First-principles data

formula & space group & method & result & measured \\
\hline
TaGe & Pnma & r²SCAN & shear modulus 54 GPa; Young's modulus 148 GPa & - \\
SiSeS & P2₁/c, No. 14 & r2SCAN+rVV10 & vdW-corrected r2SCAN phonon thermal conductivity κ_ph in the direction of best heat conduction at 300 K 6.0 W/mK & - \\
Bi₂TeO₆ & Cmce, No. 64 & HSE06 with independent particles, at long wavelengths & long-wavelength birefringence in the independent-particle approximation with HSE06 bands 0.059; independent-particle refractive index n(λ → ∞) from the HSE06 band structure 2.20 & - \\
NiMnO₂F₂ & P2/c, No. 13 & Boltzmann equation in r2SCAN+U & coherence fraction κ_C/κ_L at 300 K (r2SCAN+U, BTE) 1.85 %; mean relative phonon linewidth at 300 K (BTE, r2SCAN+U) 0.83 % & - \\
Sr₂Cu(PO₄)₂ & C2/m, No. 12 & r2SCAN+U with independent particles and r2SCAN+U's gap, at 589 nm & refractive-index anisotropy Δn at 589 nm (when below the direct energy gap) 0.168; sub-direct-gap refractive index n(589 nm) 1.78 & - \\
Nb₅Sb₄ (niobium antimonide) & I4/m, No. 87 & r2SCAN+rVV10 & density 8.29 g/cm3; energy above the convex hull of competing phases -15 meV per atom; cohesive energy (E_coh) 5.39 eV atom⁻¹; density of states at the Fermi level 0.45 per eV per atom & density = 8.17 g/cm³ \\
Li₂CuSb (lithium copper antimonide) & F4̄3m, No. 216 & strained cells' stresses (r2SCAN+rVV10) & longitudinal elastic stiffness given to AMSET 114 GPa & - \\
intermetallic CaOs₂Al₁₀ & Cmcm, No. 63 & r²SCAN & mean atomic volume 16.3 Å3/atom & - \\